Relaxed structures from a DFT study of Zr on Al's site near the interface of amorphous ZrO2 on amorphous Al2O3

They can include metastable forms and reference structures, such as a clean host or a free molecule. Learned potentials proposed many of the starting structures, and made any amorphous part.

A periodic cell (Al51O158Zr41, net moment 1 μB), relaxed in HSE06:
250
Lattice="11 0 0 0 11 0 0 0 23.5601" pbc="T T T"
O 0.669 4.54 0.097
Zr 10.972 6.582 0.157
Zr 1.08 9.513 0.318
Zr 4.558 2.245 0.438
O 2.285 0.193 0.479
O 9.552 3.105 0.498
O 3.791 5.394 0.5
O 7.027 7.26 0.504
Zr 8.061 1.812 0.794
O 9.945 8.218 1.001
Zr 7.993 8.903 1.036
Zr 4.415 10.012 1.049
O 1.386 7.637 1.419
O 4.308 7.74 1.448
O 8.486 10.963 1.39
O 0.785 1.94 1.593
O 7.389 4.975 1.582
O 6.232 9.801 1.736
Zr 5.325 5.753 1.944
O 4.315 1.039 1.987
O 4.942 3.645 2.036
Zr 10.942 3.793 2.12
O 10.173 5.755 2.057
O 0.555 10.027 2.179
O 6.934 1.656 2.594
O 3.132 9.842 2.604
Zr 1.974 0.601 2.7
Zr 10.789 8.112 2.945
O 1.621 4.233 2.957
O 8.431 8.994 3.091
Zr 2.911 7.895 3.23
Zr 8.311 5.359 3.353
O 3.898 6.066 3.373
O 6.66 6.684 3.372
Zr 7.385 10.782 3.357
Zr 5.151 2.376 3.614
O 9.481 3.594 3.588
O 1.237 6.813 3.998
O 3.264 1.574 4.079
O 6.944 3.954 4.217
O 8.975 0.683 4.277
O 9.43 6.962 4.318
O 0.94 0.727 4.429
Zr 2.61 4.892 4.504
O 6.11 9.629 4.479
O 4.385 3.883 4.753
Zr 7.512 7.961 4.835
O 0.047 8.999 4.841
Zr 8.315 2.511 5.018
O 3.458 8.422 5.065
O 6.429 1.536 5.2
Zr 10.389 10.784 5.502
O 1.68 3.334 5.555
O 7.533 6.005 5.734
Zr 0.175 7.092 5.743
O 8.589 9.509 5.724
Zr 2.335 1.387 5.903
Zr 5.836 4.743 6.012
Zr 4.798 9.398 6.127
O 1.758 5.784 6.202
O 4.179 0.37 6.276
O 10.062 1.928 6.291
O 10.258 5.397 6.458
O 4.284 5.934 6.587
O 6.495 8.288 6.594
O 7.817 3.527 6.682
O 1.341 10.83 6.72
O 4.928 3.199 7.208
Zr 0.75 4.089 7.193
Zr 5.79 1.319 7.399
O 1.1 7.988 7.359
Zr 8.474 5.349 7.518
O 7.823 0.75 7.615
Zr 7.901 9.498 7.627
O 9.983 10.412 7.56
Zr 2.905 6.802 7.759
O 1.723 2.342 7.859
O 8.916 7.547 7.919
O 5.883 10.27 7.94
O 6.454 5.208 8.031
O 3.784 8.664 7.96
Zr 9.55 1.576 8.207
Zr 0.812 9.799 8.335
O 10.015 3.702 8.405
O 1.587 5.305 8.587
O 4.057 0.886 8.859
Zr 5.13 4.121 9.027
O 6.222 2.333 9.22
O 0.128 0.726 9.379
O 4.169 5.956 9.468
Zr 4.424 9.934 9.505
O 8.63 5.597 9.569
Zr 2.376 1.666 9.681
O 8.524 9.511 9.655
O 2.262 10.287 9.766
O 3.197 3.582 9.86
Zr 9.443 7.527 9.934
O 0.119 8.654 9.944
O 9.123 2.149 10.227
O 2.272 7.266 10.154
O 5.922 8.426 10.176
Zr 9.626 4.156 10.516
Zr 2.121 5.231 10.534
O 5.9 10.899 10.729
O 0.654 3.681 10.801
Zr 5.757 1.844 11.127
O 5.723 3.995 11.062
O 10.627 6.061 11.086
Zr 4.651 7.127 11.059
Zr 10.315 0.764 11.286
O 3.745 8.929 11.347
Zr 7.36 9.634 11.273
O 3.85 1.577 11.398
Zr 1.66 8.8 11.374
O 1.429 1.393 11.579
O 8.481 7.857 11.656
O 8.418 0.272 12.105
O 8.409 4.303 12.181
O 3.297 5.903 12.18
O 6.297 6.459 12.209
O 10.973 10.027 12.152
Al 6.678 4.723 12.291
Al 0.862 2.995 12.453
Al 2.865 1.205 12.814
O 10.455 1.987 12.904
Al 10.797 6.213 12.857
O 1.192 7.371 12.902
O 6.576 2.062 12.962
O 0.643 4.667 13.218
Al 7.597 7.312 13.168
O 6.984 9.064 13.226
O 2.284 10.475 13.259
O 2.238 2.787 13.565
Al 8.187 1.211 13.651
O 9.14 6.256 13.707
O 4.32 0.658 13.811
Al 2.783 6.602 13.776
O 6.689 4.577 14.056
O 3.587 8.193 14.117
Zr 0.347 10.484 14.105
Al 8.474 4.493 14.23
Al 5.658 1.568 14.416
Al 3.66 10.025 14.403
O 8.662 2.731 14.525
O 4.423 5.867 14.642
O 9.484 0.227 14.665
O 6.958 0.443 14.806
Al 1.5 4.086 14.84
O 6.784 7.309 14.948
Al 6.841 9.672 14.876
O 0.795 1.19 15.222
Al 10.22 2.146 15.224
O 1.963 5.825 15.216
Al 4.899 7.531 15.195
O 0.319 8.976 15.193
Al 5.446 4.634 15.308
O 10.793 3.877 15.503
O 5.17 9.48 15.458
O 5.237 2.837 15.586
O 8.205 9.201 15.908
O 3.055 10.824 15.904
O 8.393 5.145 16.009
Al 2.21 1.372 16.235
O 2.362 3.208 16.169
Al 8.143 7.373 16.168
O 9.858 7.058 16.534
Al 9.108 10.694 16.472
Al 10.173 5.182 16.663
O 9.705 1.466 16.764
O 4.261 7.365 16.84
Al 10.995 8.381 16.782
Al 2.218 6.252 16.979
O 5.803 4.93 17.073
Al 4.289 10.325 17.18
Al 5.452 2.427 17.37
O 1.577 7.874 17.427
O 5.234 0.751 17.506
O 0.671 5.495 17.536
Al 7.573 4.715 17.564
O 10.335 9.881 17.568
O 7.163 2.917 17.654
O 7.265 7.158 17.703
O 7.93 0.134 17.805
O 2.458 1.567 17.935
Al 8.483 1.812 17.884
Al 2.473 3.41 17.971
Al 5.529 7.641 18.007
O 3.124 5.184 18.067
O 9.511 4.409 18.173
O 5.48 9.367 18.186
O 2.912 10.092 18.378
O 4.333 3.188 18.589
Al 4.821 4.995 18.633
Al 2.069 8.687 18.896
Al 6.8 10.323 18.866
O 1.093 3.562 19.136
Al 0.094 5.069 19.238
O 7.539 5.178 19.303
Al 10.591 10.452 19.286
Al 2.615 0.535 19.439
O 9.114 2.14 19.443
O 5.195 6.605 19.356
Al 7.953 7.02 19.455
O 9.674 6.905 19.65
O 7.608 8.925 19.642
O 0.787 0.653 19.695
O 0.527 9.018 19.707
Al 8.736 3.918 19.852
O 1.055 6.274 20.197
O 2.927 7.99 20.235
O 6.62 0.486 20.269
Al 0.897 2.315 20.369
O 5.248 4.455 20.448
O 2.655 2.027 20.47
O 9.373 10.814 20.502
Al 3.872 3.252 20.602
Al 10.94 7.605 20.585
Al 8.182 1.325 20.743
O 3.668 10.677 20.749
O 10.198 4.312 20.764
Al 2.614 6.357 21.04
O 7.742 3.083 21.09
Al 5.69 6.1 21.133
O 7.189 7.044 21.131
Al 5.194 0.334 21.44
O 2.89 4.578 21.356
Al 7.185 8.775 21.352
Al 3.904 8.944 21.384
O 4.965 2.26 21.608
O 5.598 9.424 21.646
Al 6.279 3.493 21.86
O 4.309 6.981 21.899
O 0.362 2.435 22.07
O 0.049 8.101 22.28
Al 9.473 10.636 22.254
O 8.414 1.022 22.48
O 6.36 5.112 22.545
Al 10.284 3.888 22.552
O 8.331 9.326 22.563
O 1.961 6.428 22.747
O 9.345 5.532 22.942
O 0.017 10.963 22.973
Al 2.445 4.579 23.135
O 3.12 8.923 23.069
O 5.032 0.368 23.216
Al 1.209 1.554 23.434
O 2.705 2.809 23.429
O 6.487 2.719 23.511
Al 7.686 5.724 23.53
Al 3.456 7.117 23.543

A periodic cell (Al103O316Zr81, charge +1), relaxed in HSE06:
500
Lattice="11 11 0 -11 11 0 0 0 23.5601" pbc="T T T"
O 0.69 4.528 0.15
Zr 0.003 6.577 0.146
Al 3.278 7.14 0.077
O 0.694 15.52 0.13
Zr -0.001 17.549 0.207
Zr 1.114 20.494 0.337
Zr 1.075 9.476 0.392
Zr -6.404 13.232 0.428
Zr 4.603 13.251 0.446
O -1.414 3.1 0.52
O 3.725 5.42 0.548
O 6.994 7.225 0.521
O -3.912 7.25 0.519
O -8.712 11.175 0.52
O -1.413 14.075 0.536
O 3.829 16.373 0.515
O 2.276 11.154 0.579
Zr -2.902 12.771 0.812
Zr 8.095 12.813 0.797
O -0.94 8.285 1.027
Zr -2.982 8.921 1.027
Zr 7.944 8.885 1.036
Zr 4.421 9.996 1.046
O -1.107 19.182 1.027
Zr -6.541 10.004 1.06
O 1.602 7.567 1.282
O 4.333 7.764 1.438
O -2.455 10.931 1.438
O 8.504 10.947 1.385
O -6.669 7.726 1.457
O 1.364 18.644 1.466
O -3.592 4.975 1.608
O -3.599 15.971 1.59
O 0.852 1.975 1.657
O 0.825 12.929 1.664
O -4.721 9.786 1.753
O 6.241 9.805 1.755
Zr 5.338 5.781 1.884
Zr -5.648 5.731 1.95
O -6.68 12.024 1.981
O 4.32 12.058 2.006
O -6.032 14.628 2.007
O -0.8 5.861 2.107
O 4.976 14.654 2.06
O -0.819 16.76 2.088
Zr 0 3.84 2.166
Zr -0.039 14.784 2.162
O 0.589 20.96 2.263
O 0.685 9.835 2.37
O -7.823 9.812 2.629
O -4.061 12.583 2.601
O 6.938 12.647 2.57
O 3.252 9.847 2.684
Zr -8.986 11.596 2.743
Zr 2.052 11.591 2.759
Zr -0.359 19.157 2.946
Zr -0.389 8.07 3.041
O 1.614 15.308 3.017
O 1.585 4.334 3.117
O -2.53 8.911 3.092
O 8.484 8.991 3.087
Zr 2.951 7.891 3.23
Zr 2.972 18.882 3.25
Zr -2.716 5.323 3.405
O 3.92 6.1 3.367
O -4.36 6.668 3.409
O 6.669 6.703 3.351
Zr -3.564 10.749 3.449
Zr 7.403 10.804 3.358
Zr -2.697 16.357 3.365
O 3.916 17.095 3.397
O -1.517 3.59 3.569
Zr -5.822 13.348 3.586
Zr 5.177 13.357 3.624
O -1.506 14.61 3.611
O 1.204 7.109 3.929
O 1.229 18.037 3.971
O -7.694 12.522 4.108
O 3.271 12.611 4.108
O -1.946 11.743 4.196
O -4.051 14.932 4.201
O 6.959 14.932 4.245
O 9.003 11.687 4.265
O -1.545 17.989 4.315
O -1.635 6.937 4.387
O -4.95 9.563 4.469
O 6.143 9.622 4.467
O -10.04 11.739 4.453
O 0.978 11.729 4.461
Zr 2.707 4.938 4.636
Zr 2.668 15.868 4.558
O -6.568 14.863 4.713
Zr 7.522 7.973 4.835
O 4.414 14.878 4.762
O 0.002 20.038 4.825
Zr -3.55 7.932 4.883
O -0.155 8.96 4.952
Zr -2.678 13.515 5.022
Zr 8.354 13.495 5.034
O -7.537 8.414 5.101
O 3.501 8.378 5.074
O -4.524 12.474 5.186
O 6.459 12.494 5.153
Zr -0.608 10.833 5.491
Zr 10.393 10.817 5.545
O 1.836 3.337 5.638
O -2.563 9.687 5.617
O 1.71 14.36 5.599
O 8.604 9.518 5.737
O -3.425 17.001 5.659
O -3.499 5.982 5.769
Zr 0.19 18.178 5.796
Zr -8.656 12.356 5.946
Zr -0.084 7.099 6.004
Zr 2.352 12.397 5.962
Zr -5.139 15.763 5.959
O 1.594 5.87 6.133
Zr 4.819 9.4 6.116
Zr 5.845 15.716 6.062
Zr -6.215 9.43 6.169
O 4.183 11.369 6.246
O 1.761 16.855 6.156
O -0.933 1.941 6.298
O -0.789 5.139 6.289
O -0.973 12.941 6.285
O 4.151 5.859 6.427
O -6.846 11.392 6.35
O -0.716 16.459 6.463
O 6.507 8.27 6.586
O 4.276 16.934 6.583
O -3.232 3.443 6.716
O -4.482 8.328 6.665
O -9.685 10.805 6.737
O 1.307 10.866 6.743
O -3.193 14.572 6.671
Zr 0.742 4.037 7.185
O 4.887 14.192 7.234
O -6.036 14.261 7.187
Zr 0.767 15.152 7.217
O 1.132 8.052 7.364
Zr 5.783 12.324 7.409
O 1.091 19.039 7.408
Zr -2.474 5.232 7.531
O -1.075 10.448 7.539
Zr -5.237 12.397 7.474
Zr -2.511 16.387 7.508
O -1.591 7.279 7.638
Zr 7.894 9.511 7.632
Zr -3.167 9.717 7.565
O 9.976 10.448 7.6
O 7.806 11.733 7.593
Zr 2.845 6.839 7.666
O -3.195 11.834 7.683
Zr 2.94 17.85 7.763
O 1.672 2.26 7.913
O 3.826 8.633 7.914
O -5.149 10.343 7.944
O 5.875 10.265 7.922
O 1.677 13.372 7.881
O -4.555 16.342 7.939
O -2.042 18.562 7.902
O -4.541 5.177 8.046
O -7.224 8.72 7.999
Zr -1.408 12.628 8.232
Zr -1.484 1.574 8.253
O -0.956 3.705 8.444
Zr 0.764 9.833 8.368
O -0.975 14.742 8.38
Zr 0.785 20.863 8.427
O 1.721 5.229 8.471
O 1.581 16.404 8.585
O 4.007 11.851 8.799
O -6.877 12.025 8.998
Zr -5.811 15.207 9.001
Zr 5.114 15.137 9.079
O 6.177 13.31 9.218
O -4.741 13.437 9.227
O 0.108 11.715 9.389
O 0.016 0.748 9.527
O -2.398 5.566 9.548
O 4.193 6.019 9.474
O -2.625 9.269 9.477
Zr 4.395 9.899 9.479
O 4.133 17.011 9.475
O 8.515 9.504 9.648
Zr -6.63 10.042 9.577
O -2.36 16.622 9.564
Zr 2.435 12.723 9.693
O 3.368 3.558 9.837
O 2.246 10.247 9.754
O -8.762 10.463 9.763
Zr -8.739 12.738 9.802
O 3.161 14.637 9.85
Zr -1.56 7.422 9.886
O 0.024 8.693 9.931
Zr -1.534 18.555 9.942
O 2.102 7.245 10
O 0.131 19.7 10.03
O -2.083 2.168 10.117
O 5.973 8.411 10.152
O -5.209 8.524 10.234
O -1.821 13.186 10.231
O 2.306 18.347 10.312
Zr 2.253 5.263 10.445
Zr -1.358 15.18 10.522
O 0.9 3.72 10.646
Zr -1.383 4.068 10.614
Zr 2.078 16.303 10.562
O 5.81 10.846 10.708
O -5.072 10.991 10.729
O 0.656 14.692 10.804
O -0.429 6.059 11.093
Zr 4.788 7.098 11.091
Zr -6.513 7.249 11.09
Zr 5.91 12.797 11.145
Zr -5.481 12.912 11.068
O 5.686 14.963 11.06
O -5.269 15.075 11.065
O -0.319 17.075 11.088
Zr -3.653 9.636 11.216
Zr 1.643 8.742 11.304
O 3.737 8.825 11.269
Zr 7.332 9.637 11.255
Zr -0.634 11.805 11.325
Zr -0.821 0.857 11.447
O -7.355 9.103 11.429
O 3.956 12.619 11.376
O -7.351 12.51 11.495
O -2.553 7.85 11.585
O 1.511 12.427 11.561
Zr 1.558 19.917 11.587
O -2.481 18.879 11.659
O 1.247 1.425 11.779
O 8.125 11.463 11.949
O 3.313 5.985 12.133
O 0.034 10.06 12.125
O -2.531 11.259 12.053
O -0.825 2.747 12.218
O -2.732 4.478 12.155
O -4.83 6.53 12.206
O 6.387 6.456 12.232
O -2.543 15.295 12.178
O 3.261 16.883 12.219
Al -4.46 4.793 12.3
Al -4.269 15.704 12.307
O -0.076 21.096 12.281
Al 0.88 3.184 12.368
Al 0.942 14.012 12.452
Al -0.21 6.281 12.849
Al 2.959 12.223 12.793
O 1.199 7.424 12.887
O -4.546 13.01 12.878
Al -0.192 17.207 12.875
Al -8.321 12.203 12.958
O -0.438 12.994 12.96
O 6.537 13.227 13.03
O 1.147 18.408 13.007
Al -3.445 7.335 13.106
O 0.679 4.789 13.217
O -4.023 9.092 13.159
O 7.031 9.085 13.226
O 0.704 15.681 13.21
Al -3.339 18.33 13.189
O 2.34 10.519 13.267
O -8.92 10.429 13.413
O 2.209 2.909 13.54
Al -2.875 12.164 13.61
Al 8.147 12.41 13.553
O 2.301 13.787 13.579
O -1.874 6.346 13.701
O -1.833 17.241 13.706
Al 2.8 6.627 13.766
O 4.412 11.637 13.786
O 9.834 11.772 13.833
Al 2.773 17.57 13.82
O -6.833 11.661 13.891
O -4.361 4.67 14.074
O -7.463 8.18 14.141
O 3.637 8.206 14.109
Zr 0.404 10.489 14.094
O -4.27 15.554 14.064
Al 0.297 21.667 14.054
Al -2.573 4.593 14.153
Al -2.488 15.473 14.255
Al 3.707 10.037 14.399
Al -5.413 12.531 14.378
O -2.298 2.868 14.475
Al -7.452 10.006 14.463
Al 5.692 12.583 14.45
O -2.36 13.692 14.454
O 4.461 5.867 14.6
O -1.505 11.218 14.616
O -4.094 11.405 14.741
O 4.388 16.873 14.686
Al 1.535 4.098 14.841
O 7.09 11.505 14.757
O 6.834 7.277 14.931
O -4.238 7.382 14.926
Al -4.179 9.616 14.853
Al 6.894 9.743 14.864
Al 1.508 15.072 14.854
O 0.862 1.189 15.067
Al -0.749 2.137 15.107
Al -0.785 13.107 15.139
O 2.008 5.838 15.219
Al -6.12 7.547 15.21
Al 4.957 7.527 15.174
O 0.368 8.983 15.185
O 0.812 12.171 15.245
Al -5.536 15.625 15.292
Al 5.418 15.634 15.331
O 1.943 16.816 15.251
O 5.231 9.505 15.443
O -0.214 20.646 15.407
O -0.152 3.842 15.505
O -5.859 9.47 15.454
O -0.226 14.875 15.464
O -5.749 13.829 15.56
O 5.22 13.837 15.605
O -2.777 9.198 15.873
O 8.219 9.19 15.884
O 3.112 10.842 15.902
O -2.59 5.203 15.978
O -7.986 10.762 15.989
O -2.563 16.162 16.023
Al -2.829 7.352 16.131
Al -2.804 18.341 16.143
O 2.386 3.178 16.166
Al -8.825 12.328 16.232
Al 2.229 12.365 16.248
O 2.355 14.206 16.191
Al -1.876 10.685 16.437
O -1.042 18.088 16.419
O -1.104 7.063 16.521
O 9.638 12.233 16.506
Al -0.796 5.176 16.626
Al 9.32 10.439 16.572
O -1.314 12.47 16.706
Al -0.775 16.19 16.662
Al 0.037 19.468 16.704
O 4.335 7.361 16.82
Al 0.028 8.386 16.768
O -6.733 7.354 16.869
Al 2.233 6.241 16.979
Al 2.255 17.256 16.998
O -5.176 15.924 17.065
O 5.837 15.9 17.08
Al -6.7 10.318 17.206
Al 4.339 10.318 17.177
Al -5.53 13.426 17.344
O 1.611 7.869 17.418
Al 5.493 13.417 17.372
O 1.6 18.92 17.363
Al -3.379 4.664 17.518
O 0.691 5.481 17.521
O 5.307 11.736 17.488
O -5.765 11.755 17.494
O -0.639 9.889 17.55
O -3.817 13.921 17.637
O 7.235 13.857 17.557
Al -3.406 15.726 17.569
O 0.708 16.507 17.567
O -3.705 7.165 17.684
O -3.663 18.13 17.703
O 8.02 11.001 17.828
O -3.051 11.118 17.788
Al 8.514 12.679 17.76
O -0.651 20.713 17.834
O -8.58 12.542 17.943
O 2.509 12.56 17.947
Al -2.51 12.799 17.857
Al 2.488 3.387 17.962
Al -5.435 7.637 18.01
Al 5.588 7.621 18
Al 2.509 14.4 17.987
O -1.457 4.361 18.121
O 3.148 5.177 18.062
O 3.165 16.175 18.085
O 5.516 9.345 18.184
O -5.489 9.363 18.196
O -1.437 15.425 18.186
O -8.058 10.072 18.43
O 2.95 10.085 18.373
Al 4.842 4.988 18.627
O -6.649 14.176 18.586
O 4.383 14.173 18.604
Al 4.872 15.983 18.643
Al 2.102 8.681 18.886
Al -4.151 10.297 18.867
Al 6.843 10.27 18.879
Al 2.093 19.659 18.906
O 1.119 3.556 19.142
Al 0.108 5.061 19.219
O 1.137 14.547 19.159
O -1.884 2.058 19.34
O -3.423 5.128 19.258
Al -0.376 10.446 19.271
Al 0.13 16.047 19.254
O -3.424 16.157 19.315
O -5.737 6.59 19.36
O 5.234 6.595 19.361
Al -3.011 6.976 19.425
Al 2.652 11.518 19.446
O -1.883 13.126 19.422
Al -0.348 21.385 19.449
Al -8.374 11.52 19.458
Al -3.025 17.988 19.497
O -1.286 6.84 19.632
O -3.334 8.904 19.637
O 7.597 8.863 19.688
O 0.545 9 19.691
O 0.822 11.643 19.703
O -1.306 17.907 19.725
Al -2.228 3.84 19.785
O -10.194 11.644 19.766
Al -2.226 14.898 19.852
O 0.647 19.996 19.874
O 1.085 6.251 20.171
O 2.947 7.974 20.225
O 1.084 17.245 20.235
O 3.004 18.93 20.208
O 6.643 11.428 20.28
O -4.34 11.462 20.277
Al 0.939 2.324 20.395
Al 0.942 13.3 20.397
O -5.71 15.44 20.45
O -1.581 10.811 20.507
O -8.306 13.016 20.474
O 2.697 13.007 20.488
O 5.284 15.444 20.462
Al -0.03 7.578 20.565
O 9.395 10.779 20.59
Al -7.083 14.232 20.587
Al 3.914 14.231 20.609
Al -2.782 12.311 20.748
Al 8.212 12.277 20.709
Al -0.022 18.571 20.654
O -0.789 4.238 20.751
O 3.695 10.648 20.758
O -7.305 10.659 20.777
O -0.765 15.271 20.783
Al 2.642 6.333 21.02
O 7.764 14.029 21.028
Al -5.262 6.085 21.134
O -3.755 7.015 21.119
O -3.206 14.073 21.117
Al 2.655 17.325 21.05
Al 5.663 6.088 21.175
O -3.807 17.992 21.191
Al -3.77 8.747 21.339
O 2.933 4.55 21.352
Al 7.173 8.73 21.391
Al -7.062 8.922 21.373
Al 3.906 8.904 21.409
Al -5.769 11.307 21.442
O 2.928 15.55 21.381
Al 5.215 11.304 21.453
O -5.361 9.392 21.643
O -5.998 13.24 21.616
O 5.007 13.242 21.617
O 5.597 9.393 21.717
Al 6.331 14.472 21.842
O -6.645 6.957 21.914
O 4.273 6.97 21.935
Al -4.685 14.472 21.864
O 0.406 2.423 22.108
O 0.399 13.405 22.107
O 0.04 8.078 22.271
Al -1.481 10.615 22.252
Al 9.452 10.635 22.344
O 0.081 19.075 22.36
O -4.581 5.092 22.542
O -2.548 11.994 22.495
O 8.406 12.032 22.486
Al -0.692 3.864 22.563
O -2.632 9.308 22.564
O 8.315 9.306 22.598
Al -0.695 14.858 22.574
O -4.676 16.077 22.598
O 1.915 6.368 22.679
O 1.999 17.405 22.774
O -1.614 5.512 22.957
O 0.031 10.941 23.047
O -1.635 16.506 22.968
Al 2.458 4.564 23.123
O -7.854 8.906 23.076
O 3.074 8.938 23.071
O 0.004 21.942 23.066
O -5.935 11.339 23.222
O 5.032 11.371 23.235
Al 2.472 15.556 23.153
O 2.736 2.797 23.441
Al 1.244 1.567 23.486
Al -3.276 5.705 23.543
Al 1.23 12.537 23.494
O -4.464 13.678 23.516
O 6.527 13.73 23.514
O 2.731 13.784 23.467
Al -3.308 16.705 23.524
Al 3.505 18.098 23.537
